First-principles data

formula; symmetry; case; theory; remark; result; measured
NbLiO3; No. 167; under an applied pressure of 12 GPa; DFT (PBEsol); -; theoretical lowest direct bandgap 2.774 eV; NbLiO3 (R3c) at ambient pressure: smallest direct gap 4.0 eV (single crystal, 298 K, direct transition)
AgSn; Pm-3m; -; DFT (PBE); -; theoretical band gap 0.00 eV; -
BAlNP; No. 26; -; RPBE; doubtful: it includes the strain energy of another functional's geometry; formation enthalpy -0.45 eV/atom; -
GeSi5C6; No. 156; -; HSE06@PBE; -; theoretical lowest direct bandgap 4.148 eV; -
BAlN2; No. 156; -; r2SCAN meta-GGA; -; theoretical lowest direct bandgap 5.474 eV; -
ScVMo2; P2/m; +1.5% biaxial strain in the (010) plane; revPBE; -; mean atomic volume 16.8 Å3/atom; -
RbC8; No. 70; uniaxial strain ε = +2.4% along [010]; r2SCAN meta-GGA; -; "unit-cell parameter a 4.939 Å; lattice parameter b 8.790 Å; cell parameter along the c axis 22.54 Å; volumetric mass density 2.465 g/cm3; mean NN distance 1.626 Å; distance from rubidium to the closest atom in its first coordination shell 3.161 Å"; RbC8 (Fddd): a = 4.95, c = 22.78 Å (on the paper's own axes)
Ag2In3; C2/m; -; r2SCAN+rVV10; -; average DOS within approximately ±0.2 eV of the Fermi level 0.326 states/eV per atom; -
GaPtLi2; No. 216; -; DFT (PBEsol); without LO-TO splitting; top zone-centre optical mode 434 cm⁻¹; -
TaRuBa2O6; No. 225; -; DFT (PBEsol); -; "average DOS within approximately ±0.2 eV of the Fermi level 0.351 states/eV per atom; spin polarization near E_F -74.38 %; arithmetic mean of the Voigt and Reuss shear moduli 96.60 GPa; Hill Young's modulus E_H 247.4 GPa; maximum local spin moment 0.573 μB; Poisson's ratio ν_H in the Hill approximation 0.281"; -
NbCo2; Fd-3m; on the lattice of MoCo2; DFT (PBEsol); -; minimum optical phonon frequency ω_min at the Γ point (imaginary modes negative) -80.25 cm⁻¹; -
GaSc3P4; No. 8; -; DFT (PBE); doubtful; electron effective mass 0.84 m_e; -